DFT results

formula  system  theory  remark  result
baddeleyite-type HfO₂  manganese replacing hafnium (Mn_Hf), μ_tot(q = +2) = 5 μB, μ_tot(q = +1) = 4 μB  HSE06 hybrid DFT  the spin is unsure; the host also self-traps holes; from an extrapolated curve; such barriers missed their lab check, and real ones can be far lower  ΔEb for h⁺ capture (Marcus), initial charge state +1 0.12 eV
4H-SiC  vanadium replacing silicon, Si_k site, net magnetic moment 0 μB when the charge is +1 and 1 μB when it is 0  HSE06 hybrid DFT  such barriers missed their lab check, and real ones can be far lower  Marcus barrier for electron capture in charge state +1 2.06 eV; classical hole trapping barrier from configuration-coordinate potential energy curves, defect charge 0 before capture 0.38 eV; ΔEb for h⁺ capture (Marcus), initial charge state 0 0.34 eV